Within the study of a defect (r²SCAN, along one configuration coordinate), the Pd_Sc defect in yttrium scandium oxide Y3ScO6 [Ia-3, cubic] is found to have a full width at half height of the defect luminescence band at 300 K of 0.69 eV and a defect Huang-Rhys factor S of 28.1. The Sn_N defect in β-silicon nitride was studied in the study of a defect (r²SCAN, along one configuration coordinate), where its full width at half height of the defect luminescence band at 300 K equals 0.63 eV and its defect Huang-Rhys factor S equals 9.8. Within the study of a defect (r²SCAN+rVV10, along one configuration coordinate), a vanadium-on-In substitution in CdInPS [R3m, rhombohedral] is found to have a full width at half height of the defect luminescence band at 300 K of 0.28 eV and a defect Huang-Rhys factor S of 6.8. The Cu_Hg defect in magnesium mercury selenide Mg2HgSe3 [Cc, monoclinic] was studied in the study of a defect (r²SCAN+rVV10, along one configuration coordinate), where its full width at half height of the defect luminescence band at 300 K equals 0.28 eV and its defect Huang-Rhys factor S equals 9.1. Within the study of a defect (r²SCAN, along one configuration coordinate), the Zn_Ga defect in ordered Ga0.25Al0.75N [Pm, monoclinic] is found to have a full width at half height of the defect luminescence band at 300 K of 0.42 eV and a defect Huang-Rhys factor S of 5.2. Within the study of a defect (r²SCAN, along one configuration coordinate), Cr on Sn's site in BeSnAsP [Cc] is found to have a full width at half height of the defect luminescence band at 300 K of 0.26 eV and a defect Huang-Rhys factor S of 5.7. Within the study of a defect (r²SCAN, along one configuration coordinate), Si on N's site in Zn2GaPN4 [I-4] is found to have a full width at half height of the defect luminescence band at 300 K of 0.45 eV and a defect Huang-Rhys factor S of 7.3. The Cr_Si defect in SiO2 (silica) [Ibam, orthorhombic] was studied in the study of a defect (r²SCAN, along one configuration coordinate), where its full width at half height of the defect luminescence band at 300 K equals 0.90 eV and its defect Huang-Rhys factor S equals 13.3.